Simulation summary

With r2SCAN, we obtain for a neutral vacancy on the Nb sublattice (next to 2 C and 4 N) in orthorhombic Ti$_2$NbCN$_2$ (space group Amm2) (supercell size: 24 atoms, reference: pure elements) an energy of formation of 3.3 eV.